Simulation summary

rev-vdW-DF2 run on ordered Mo0.75W0.25Te2, freestanding sheet finished: vacuum work function = 4.74 eV